When the band of the bend of OH bonded to Si (one mode per cell) at the reacting site after the step O-SiH2(NEt2)* + H2O → O-SiH2(OH)* + HNEt2 (earlier: SiH2(NEt2)2 binds at O-H and loses NEt2 as HNEt2) on amorphous InGaZnO4 surface with 6.9 OH groups per nm² (1.2 nm² supercell) is calculated with r2SCAN+rVV10 (remark: such values missed their lab check in r2SCAN+rVV10; one small patch, and a learned potential made the glass; the product may have lower forms), the band position (harmonic approximation) is 1210 cm^-1 and the harmonic frequency ω of the deuterated analog (D for H) is 879 cm^-1. When Gd_Mo in 3R-MoS2 (No. 160) is calculated with HSE06, the nearest-neighbour Gd–S distance, charge state -1 is 2.61 Å, the magnitude of the Gd displacement from its lattice site for defect charge -1 is 0.01 Å, the nearest-neighbour Gd–S distance, charge state -2 is 2.61 Å, the magnitude of the Gd displacement from its lattice site for defect charge -2 is 0.01 Å, the nearest-neighbour Gd–S distance, charge state -3 is 2.61 Å and the magnitude of the Gd displacement from its lattice site for defect charge -3 is 0.02 Å. When an O atom (bonded to 1 Ga and 2 Zn at 1.83 to 1.97 Å) in amorphous In-Ga-Zn oxide (In:Ga:Zn = 1:4:1) (defect-free, quenched sample 8) is calculated with HSE06 on r2SCAN geometries (remark: such values missed their lab check; a learned potential made the glass; the sign means little, as η is near 1), the ¹⁷O quadrupole coupling constant (C_Q) is 5.22 MHz. When the aqueous oxidation of the Si-Ge bond of Si(OH)3-Ge(GeH3)3 (a cluster model of SiGe) by HO2⁻ (3 further explicit waters, etchant at 1 mol/L, multistep oxidation) is calculated with LC-ωPBE-D3(BJ)/SMD//B3LYP-D4 (remark: this method missed its lab check; a structure keeps a stray imaginary mode), the complexation free energy at 25 °C (reactant complex minus separated reactants) is -17.2 kJ mol⁻¹. When subsurface interstitial H under the Ti(0001) surface (1.9 H atoms/nm², most stable site 2.15 to 4.3 Å deep) is calculated with RPBE on rescaled rev-vdW-DF2 geometries (remark: magnetic, but relaxed without spin), the E_abs = E(host + H) − E(host) − ½ E(H2, gas) is -0.33 eV. When the association complex formed by WH3(O)Cl and BH3 in the gas phase before they exchange ligands to yield WH4(O) and BH2Cl (in the singlet electronic state) is calculated with ωB97X-V, the separation of the boron and chlorine atoms between which the reaction forms a bond is 3.59 Å and the B-Cl Mayer bond order (bond formed by the reaction) is 0.00. When the reactant complex of the gas-phase abstraction Ru(CH3)Cp(CO)2 + O → Ru(CH2)Cp(CO)2 + OH (2S+1 = 3) is calculated with ωB97X-D3(BJ), the r(C–H) of the scissile bond is 1.10 Å, the MBO of the C–H bond that breaks in the reaction is 0.95, the separation of the oxygen and hydrogen atoms between which the reaction forms a bond is 2.26 Å and the O-H Mayer bond order (bond formed by the reaction) is 0.00. We ran r2SCAN+rVV10 on rescaled r2SCAN geometries on C_i in RuTi (No. 221) (C incorporated from CH4 with loss of H2, at its preferred site coordinated to 2 Ru and 4 Ti) (remark: not checked against measurements) and found that its energy of solution ΔE_sol (ZPE not included) is 2.74 eV and its heat of solution with the ZPE correction calculated in r2SCAN is 2.19 eV. When the aqueous ligand substitution [TeO(OH)2(H2O)] + C2H5NO2 → [TeO(C2H5NO2)(OH)2] + H2O (ligand, in any protonation state: glycinate) is calculated with DLPNO-CCSD(T)/CBS//B3LYP-D4 plus ωB97M-V/SMD solvation with no outer waters (remark: not checked against measurements, and ωB97M-V/SMD's mean absolute error on binding constants is 9.3 log units), the decimal logarithm of the equilibrium constant K at 25 °C is 1.7. We ran rev-vdW-DF2 on the dissociation SiH4* → SiH3* + H* on the mixed Ru/Si-terminated RuSi(110) surface (CsCl structure) precovered with 2.1 tmm per nm² (0.97 nm² cell, tmm: trimethylenemethane) and found that its r(Si···H) of the scissile bond in the transition structure is 3.24 Å, its magnitude of the imaginary vibrational wavenumber at the saddle point, slab kept rigid is 516 cm^-1, its net Bader charge on the adsorbate in the activated complex is -0.09 e and its change in forward activation energy on including zero-point energy is -0.07 eV. When the gas-phase dissociative electron attachment e⁻ + As(OH)(OiPr)2 → As(OH)(OiPr)⁻ + OiPr is calculated with ωB97M-V//ωB97X-D3(BJ) (remark: not checked against measurements), the 0 K thermochemical limit for the reaction is 2.54 eV. When the reaction Zn-O-H* + GaMe3 → Zn-O-GaMe2* + CH4 (next cycle's ligand exchange; following O-H* + ZnMe2 → O-ZnMe* + CH4 and then O-ZnMe* + H2O → O-Zn(OH)* + CH4; the grafted Zn is bonded to one O and one OH of the surface) on (101)-oriented alpha-cristobalite SiO2 with a silanol number of 4.9 OH/nm2 (all single silanols) (1.63 nm² surface cell) is calculated with r2SCAN+rVV10, the newly formed Ga–O bond distance in the final state is 1.81 Å. We ran DD-PBE0 on HSE06 geometries on N on C's site next to a vacancy of Si in 3C-SiC (F-43m) (3C polytype, charge -1, spin 1, about C3v symmetry, nucleus: C with 3 Si at 1.82 to 1.83 Å, with the most spin, mean of 3 alike) and found that its A_iso(¹³C) is 62.6 MHz, its dipolar ¹³C hyperfine coupling constant T (A∥ = a_iso + 2T) is 22.7 MHz and its spin density integrated over the atom's Voronoi cell is 0.522 electrons. When a free-standing 1H-WS2 monolayer with one top-face S monovacancy and a single B atom on the sheet (activated complex for permeation) is calculated with r2SCAN+rVV10 (remark: bonds of the sheet break open), the height above the sheet's mid-plane is -0.23 Å, the Bader effective charge of B is 0.18 e, the local magnetic moment of B (PAW sphere) is 0.00 μB, the d_min(guest B–sheet S) is 1.88 Å, the d_min(guest B–sheet W) is 2.01 Å and the maximum atomic displacement in the sheet is 0.51 Å. We ran r2SCAN on Au at the Cu(111)/TaN(0001) coincidence interface with Ta-terminated WC-type TaN (substitutional on Cu (1.1 Å from the interface plane, one solute per 0.66 nm²), 4:3 commensurate cells, misorientation 30°, TaN strains -0.6% and -0.6%) (remark: not checked against measurements; an idealized interface, with no sites tried inside the TaN) and found that its segregation energy relative to a substitutional site in bulk Cu (negative = favorable segregation) is 0.17 eV. We ran harmonic transition-state theory on r2SCAN+rVV10//rev-vdW-DF2 on the reaction Cu(hfac)(cod)* → Cu(CF3C(O)CC(CF3)O)(cod)* + H* on Al-terminated θ-CuAl2(001) precovered with 1.6 hfac per nm² (1.83 nm² cell, cod: 1,5-cyclooctadiene, hfac: hexafluoroacetylacetonate) (remark: the same calculation in rev-vdW-DF2 missed its lab check on clean surfaces' barriers; the surface itself rearranges; the layer rearranges into a higher form than its reference, and a lower one may exist; an adsorbed state may be short-lived; it may split as it lands; may be too fast, as any rise to the separated fragments isn't counted) and found that its base-10 logarithm of the forward reaction rate constant in s⁻¹ at 200 °C is -8.2, its base-10 logarithm of the forward reaction rate constant in s⁻¹ at 300 °C is -4.4 and its base-10 logarithm of the forward reaction rate constant in s⁻¹ at 400 °C is -1.7.